Computed values

Q: What does HSE06 hybrid DFT give for the (110) tetragonal TaNi4Al5 surface (P4/mmm) (film thickness 8.0 Å)?
A: The theoretical energy gap is 0.00 eV.

Task: estimate the BEEF-vdW result for a neutral interstitial B atom (B_i) in rhombohedral SrZn2In (R3m) (supercell size: 32 atoms).
Answer: average DOS within approximately ±0.4 eV of the Fermi level 0.484 states/eV per atom

Task: estimate the HSE06 hybrid DFT result for Ce substituting for La in BaLa2ZnS5 (I4/mcm) (1 in 8) (remark: doubtful).
Answer: theoretical width of the largest electronic gap close to E_F 2.098 eV

Q: What does HSEsol give for the (100) monoclinic CsK4H5 surface (C2/m) (film thickness 11.7 Å)?
A: The ionisation energy is 4.37 eV.